Simulation summary

r2SCAN gives CrTi$_3$S$_6$ (R$\bar{3}$) a magnetic moment per atom of 0.00 μB/atom. In the lab, CrTi3S6 (phase not stated) shows a saturation moment per atom of 0.073 μB (saturation moment, per intercalated metal atom).
r2SCAN gives TaMn2 (P63/mmc) a bulk modulus B of 119 GPa.